Computed values

Cs2Sb2STe3 (P1) was studied in r²SCAN, where its hole mass (harmonic mean over directions) equals 1.738 m_e and its highest zone-centre vibration of the computed cell equals 345.9 cm⁻¹.
Within LDA, As2 In4 N1 P1 (P3m1) is found to have a density of states within about 0.2 eV of the Fermi level of 0.102 states/eV per atom.
Within DD-r2SCANH, Br1 I1 O2 Sc2 (P4mm) is found to have a calculated band gap of 3.7 eV.
In experiments on Li3Sb (Fm-3m), the band gap is 1.25 eV (β). Within RS-DDH, cubic lithium antimonide is found to have a calculated band gap of 1.2 eV.
Within PBEsol, Ag2 Hg1 S3 Se1 Sn1 (Cm) (remark: without LO-TO splitting) is found to have a highest zone-center phonon of 321 cm-1.
Al1 Ga2 N4 Sc1 (P3m1) (under biaxial strain of -4.5% in the (0001) plane, other dimensions fixed) was studied in SCAN, where its calculated band gap equals 2.9 eV.
Within LDA, Cd1 Pt1 Sn1 (F$\bar{4}$3m) is found to have an elastic constant C44 of 28.16 GPa, a Poisson's ratio (Hill average) of 0.398, a longitudinal speed of sound in a polycrystal of 3.700 km/s, a transverse speed of sound in a polycrystal of 1.526 km/s and an elastic Debye temperature of 186.7 K.
Within PBEsol, Br6 Li2 Rb1 Sb1 (R$\bar{3}$) (biaxial ε$_{∥}$ = +0.8%, (0001) plane) (remark: without LO-TO splitting) is found to have a highest zone-center phonon of 264 cm-1.
Ti2C (P-3m1) was studied in rMS-RPBEl (remark: doubtful: it includes the strain energy of another functional's geometry), where its formation energy equals -0.7 eV/atom.
YSc2AlO6 (R3) was studied in MACE-MPA-0 (machine-learned potential), where its bulk modulus equals 127 GPa.
Within LDA, Na2SrBiF (P4/mmm) is found to have a shear modulus (Hill average) of 28.94 GPa, a Young's modulus (Hill average) of 69.70 GPa, an elastic constant C11 of 78.10 GPa, an elastic constant C12 of 23.89 GPa and an elastic constant C13 of 15.86 GPa.
In1 K1 O2 (P6$_{3}$/mmc) (biaxial ε$_{∥}$ = -1%, (11$\bar{2}$0) plane) was studied in r2SCAN+D4, where its static dielectric constant equals 9.
Au3 Te4 V1 (P$\bar{4}$3m) (at the lattice parameters of Ag$_{3}$VTe$_{4}$) was studied in HSE06, where its calculated band gap equals 1.1 eV.
Within r2SCAN+D3(BJ), MgHfGa6 (P4/mmm) is found to have a volume of 17 Å³/atom.
Within HSE06, C2 N2 Se2 Sn1 (P$\bar{1}$) is found to have a calculated band gap of 2.9 eV.
Ga1 In3 S3 Te1 (Pm) (biaxial ε$_{∥}$ = +1.5%, (001) plane) was studied in r2SCAN+D3(BJ), where its lowest optical phonon at the zone centre (negative if imaginary) equals 41.93 cm⁻¹, its mean electronic relative permittivity equals 9.641 and its long-wavelength refractive index (mean over directions) equals 3.105.